compound  symmetry  system  theory  result  experiment
MoPt  Pmma  -0.5% uniaxial strain along [001]  MEAM (force field)  energy relative to the unstrained structure 0.324 meV per atom; uniaxial stress (+ tensile, − compressive) -1.427 GPa  -
RuSbAs  Pmn2₁  -  hybrid DFT (HSE06)  Debye temperature from elastic wave velocities 434.1 K  -
YZnAsS  R3̄m  -  rVV10  ΔE_f -1.19 eV atom⁻¹  -
HP-Bi₂O₃  -  -  DFT (r2SCAN)  ε_s 39.0  Bi2O3 (P21/c): static permittivity 18.2 (298 K, at 2 MHz)
Ag₃Al  P6₃/mmc  -  EAM (force field)  average volume per atom 17.1 Å^3/atom  -
CrRh4CuGa2  P4/mmm  at 10 GPa  DFT (PBEsol)  total magnetic moment per atom 0.00 μ_B/atom  -
Al₅As₂P₃  R3m  under biaxial strain of +1.5% in the (0001) plane, other dimensions fixed  DFT (r2SCAN)  mean NN distance 2.409 angstrom; smallest first-neighbour distance of aluminum 2.385 angstrom; longest Al bond length in the first coordination shell 2.469 angstrom  -
Mg2CdZnSe2S2  Cm  -  SevenNet-0 (machine-learned potential)  average volume per atom 24.9 Å^3/atom  -